Simulation summary

- CaLa2ScBi4 (P2/m): r2SCAN+rVV10 La 5d orbital occupancy per atom 2.0, La 4f orbital occupancy per atom 0.2, occupied La 4f band centre relative to EF -0.78 eV, Sc 3d orbital occupancy per atom 1.7, occupied Sc 3d band centre relative to EF -1.20 eV, Bi 6s orbital occupancy per atom 1.7
- Ti3CrMn4 (No. 123): r2SCAN meta-GGA Ti 3d orbital occupancy per atom 3.0, occupied Ti 3d band centre relative to EF -1.73 eV, Cr 3d orbital occupancy per atom 5.0, occupied Cr 3d band centre relative to EF -2.75 eV, Mn 3d orbital occupancy per atom 5.8, occupied Mn 3d band centre relative to EF -2.21 eV
- Cs2ScInTe4 (No. 70): r2SCAN+rVV10 Cs 5p orbital occupancy per atom 6.0, barycentre of the filled part of the Cs 5p band referenced to the valence band edge Ev -8.42 eV, Sc 3d orbital occupancy per atom 1.7, barycentre of the filled part of the Sc 3d band referenced to the valence band edge Ev -1.39 eV, In 5s orbital occupancy per atom 1.1, barycentre of the filled part of the In 5s band referenced to the valence band edge Ev -5.94 eV
- C10H22N2O4Zn (No. 15): r2SCAN+rVV10 C 2p orbital occupancy per atom 2.8, barycentre of the filled part of the C 2p band referenced to the valence band edge Ev -4.86 eV, O 2p orbital occupancy per atom 4.8, barycentre of the filled part of the O 2p band referenced to the valence band edge Ev -2.82 eV
- Cd(NO3)(OH)·H2O (No. 61): r2SCAN+rVV10 Cd 4d orbital occupancy per atom 9.9, barycentre of the filled part of the Cd 4d band referenced to the valence band edge Ev -5.83 eV, N 2p orbital occupancy per atom 1.8, barycentre of the filled part of the N 2p band referenced to the valence band edge Ev -7.84 eV, H 1s orbital occupancy per atom 0.3, barycentre of the filled part of the H 1s band referenced to the valence band edge Ev -6.34 eV
- MgNi2SbO6 (No. 146): r2SCAN+U O 2p orbital occupancy per atom 5.1, occupied O 2p band centre relative to EF -3.40 eV
- La4BiNTe (No. 63): r2SCAN+rVV10 Bi 6p orbital occupancy per atom 3.6, occupied Bi 6p band centre relative to EF -2.47 eV, N 2p orbital occupancy per atom 3.8, occupied N 2p band centre relative to EF -3.11 eV, Te 5s orbital occupancy per atom 1.6, occupied Te 5s band centre relative to EF -12.16 eV
- WCr4Ir (No. 216): r2SCAN meta-GGA W 5d orbital occupancy per atom 5.0, occupied W 5d band centre relative to EF -2.68 eV, Cr 3d orbital occupancy per atom 5.2, occupied Cr 3d band centre relative to EF -2.37 eV, Ir 5d orbital occupancy per atom 7.8, occupied Ir 5d band centre relative to EF -3.62 eV
- Sc2Cu3Ga5 (No. 36): r2SCAN meta-GGA Sc 3d orbital occupancy per atom 1.9, occupied Sc 3d band centre relative to EF -2.13 eV, Cu 3d orbital occupancy per atom 9.7, occupied Cu 3d band centre relative to EF -3.83 eV, Ga 4s orbital occupancy per atom 1.2, occupied Ga 4s band centre relative to EF -6.75 eV
- RaHgAs2O7 (No. 2): r2SCAN meta-GGA Hg 5d orbital occupancy per atom 9.9, barycentre of the filled part of the Hg 5d band referenced to the valence band edge Ev -4.79 eV, As 4s orbital occupancy per atom 0.5, barycentre of the filled part of the As 4s band referenced to the valence band edge Ev -8.82 eV, As 4p orbital occupancy per atom 1.2, barycentre of the filled part of the As 4p band referenced to the valence band edge Ev -4.91 eV
- RbTlSO4 (No. 63): r2SCAN meta-GGA Rb 4p orbital occupancy per atom 6.0, barycentre of the filled part of the Rb 4p band referenced to the valence band edge Ev -9.39 eV, Tl 6s orbital occupancy per atom 1.9, barycentre of the filled part of the Tl 6s band referenced to the valence band edge Ev -2.89 eV, Tl 6p orbital occupancy per atom 0.5, barycentre of the filled part of the Tl 6p band referenced to the valence band edge Ev -4.64 eV
- Ca2GaGe3 (No. 8): r2SCAN meta-GGA Ge 4p orbital occupancy per atom 3.1, occupied Ge 4p band centre relative to EF -3.19 eV
- Ti3NbPd2 (No. 123): r2SCAN meta-GGA Ti 3d orbital occupancy per atom 2.8, occupied Ti 3d band centre relative to EF -1.73 eV, Nb 4d orbital occupancy per atom 4.5, occupied Nb 4d band centre relative to EF -1.56 eV, Pd 4d orbital occupancy per atom 9.2, occupied Pd 4d band centre relative to EF -4.06 eV
- C15H18ClF2NO (No. 5): r2SCAN+rVV10 C 2p orbital occupancy per atom 2.8, barycentre of the filled part of the C 2p band referenced to the valence band edge Ev -4.80 eV, H 1s orbital occupancy per atom 0.7, barycentre of the filled part of the H 1s band referenced to the valence band edge Ev -5.33 eV, O 2p orbital occupancy per atom 4.5, barycentre of the filled part of the O 2p band referenced to the valence band edge Ev -3.56 eV
- Sc4Pd2AuIn (No. 166): r2SCAN meta-GGA In 5s orbital occupancy per atom 1.3, occupied In 5s band centre relative to EF -6.08 eV, In 5p orbital occupancy per atom 2.8, occupied In 5p band centre relative to EF -2.39 eV
- ZrNiSi (No. 11): r2SCAN meta-GGA Zr 4d orbital occupancy per atom 3.2, occupied Zr 4d band centre relative to EF -2.68 eV, Ni 3d orbital occupancy per atom 8.8, occupied Ni 3d band centre relative to EF -2.40 eV, Si 3p orbital occupancy per atom 3.1, occupied Si 3p band centre relative to EF -3.52 eV
- AgFe2I6Cl2 (No. 147): r2SCAN+U+rVV10 Cl 3p orbital occupancy per atom 5.5, occupied Cl 3p band centre relative to EF -2.33 eV
- Tm6Ni2Ga (No. 71): r2SCAN meta-GGA Tm 5d orbital occupancy per atom 2.1, occupied Tm 5d band centre relative to EF -1.71 eV, Ni 3d orbital occupancy per atom 8.8, occupied Ni 3d band centre relative to EF -2.21 eV, Ga 4s orbital occupancy per atom 1.2, occupied Ga 4s band centre relative to EF -6.38 eV
- C16H12CoN2O6 (No. 14): r2SCAN+rVV10 N 2p orbital occupancy per atom 3.5, barycentre of the filled part of the N 2p band referenced to the valence band edge Ev -3.85 eV, H 1s orbital occupancy per atom 0.6, barycentre of the filled part of the H 1s band referenced to the valence band edge Ev -7.00 eV, Co 3d orbital occupancy per atom 7.2, barycentre of the filled part of the Co 3d band referenced to the valence band edge Ev -1.88 eV
- La3IrPd2Sn3 (No. 189): r2SCAN meta-GGA Pd 4d orbital occupancy per atom 9.2, occupied Pd 4d band centre relative to EF -3.29 eV, Sn 5s orbital occupancy per atom 1.3, occupied Sn 5s band centre relative to EF -7.42 eV, Sn 5p orbital occupancy per atom 2.7, occupied Sn 5p band centre relative to EF -2.52 eV
- C16H14Cu2I2S2 (No. 2): r2SCAN+rVV10 Cu 3d orbital occupancy per atom 9.8, barycentre of the filled part of the Cu 3d band referenced to the valence band edge Ev -1.35 eV, C 2p orbital occupancy per atom 3.1, H 1s orbital occupancy per atom 0.7, barycentre of the filled part of the H 1s band referenced to the valence band edge Ev -6.68 eV, S 3p orbital occupancy per atom 4.0
- C19H18O3 (No. 9): r2SCAN+rVV10 C 2p orbital occupancy per atom 2.8, barycentre of the filled part of the C 2p band referenced to the valence band edge Ev -5.39 eV, H 1s orbital occupancy per atom 0.7, barycentre of the filled part of the H 1s band referenced to the valence band edge Ev -5.98 eV, O 2p orbital occupancy per atom 4.2, barycentre of the filled part of the O 2p band referenced to the valence band edge Ev -5.00 eV
- Sr2CuAu3Sb4 (No. 115): r2SCAN+rVV10 Sb 5p orbital occupancy per atom 3.9, occupied Sb 5p band centre relative to EF -3.54 eV
- Cd(HF2)2 (No. 70): r2SCAN meta-GGA Cd 4d orbital occupancy per atom 10, barycentre of the filled part of the Cd 4d band referenced to the valence band edge Ev -3.99 eV, H 1s orbital occupancy per atom 0.3, barycentre of the filled part of the H 1s band referenced to the valence band edge Ev -5.36 eV, F 2p orbital occupancy per atom 5.7, barycentre of the filled part of the F 2p band referenced to the valence band edge Ev -1.53 eV